With LDA (VWN), we obtain for L10 FeNi (P4/mmm) (remark: doubtful: it includes the strain energy of another functional's geometry) an energy per atom referenced to the CsCl-type structure of -179.2 meV atom⁻¹.